{"formula": "rock-salt ScS", "case": "zinc substitutional on scandium, 12.5% Zn", "xc": "r2SCAN", "lattice constant a [Å]": 5.215, "mean distance from the doped site to its 6 nearest neighbours [Å]": 2.564, "change in volume per atom [%]": 0.364}
{"formula": "Hf5C4N", "sg": "C2/m", "case": "Zr substituting for Hf (site 1 of 3), 1 in 15", "xc": "r2SCAN", "lattice constant a [Å]": 5.658, "lattice constant b [Å]": 16.36, "lattice constant c [Å]": 3.272, "mean distance from the doped site to its 6 nearest neighbours [Å]": 2.319, "change in volume per atom [%]": 0.289}
{"formula": "ZrTiAu6", "sg": "C2/m", "case": "Hf substituting for Zr, 1 in 4", "xc": "r2SCAN", "lattice constant a [Å]": 8.737, "lattice constant b [Å]": 4.313, "lattice constant c [Å]": 8.594, "mean distance from the doped site to its 12 nearest neighbours [Å]": 2.940, "change in volume per atom [%]": -0.212}
{"formula": "antifluorite Mg2Si", "case": "nickel substitutional on magnesium, 1 in 16", "xc": "PBEsol", "lattice constant a [Å]": 6.257, "mean distance from the doped site to its 4 nearest neighbours [Å]": 2.541, "change in volume per atom [%]": -3.231}
{"formula": "alpha-cristobalite SiO2", "sg": "P4_12_12", "case": "palladium substitutional on silicon, 1 in 8", "xc": "r2SCAN", "lattice constant a [Å]": 4.948, "lattice constant c [Å]": 7.422, "mean distance from the doped site to its 4 nearest neighbours [Å]": 1.908, "change in volume per atom [%]": 3.951}
{"formula": "In5P2As3", "sg": "F222", "case": "tin substitutional on arsenic (site 2 of 2), 1 in 9", "xc": "r2SCAN", "lattice constant a [Å]": 6.025, "lattice constant b [Å]": 6.030, "lattice constant c [Å]": 30.62, "mean distance from the doped site to its 4 nearest neighbours [Å]": 2.759, "change in volume per atom [%]": 1.611}
{"formula": "Fe4CoNi11", "sg": "P4/mmm", "case": "copper substitutional on iron (site 3 of 3), 25% Cu", "xc": "PBEsol", "lattice constant a [Å]": 3.486, "lattice constant c [Å]": 13.95, "mean distance from the doped site to its 12 nearest neighbours [Å]": 2.470, "change in volume per atom [%]": -0.073}
{"formula": "Sn3GeSi6", "sg": "Cm", "xc": "r2SCAN", "lattice constant a [Å]": 13.61, "lattice constant b [Å]": 4.086, "lattice constant c [Å]": 10.05}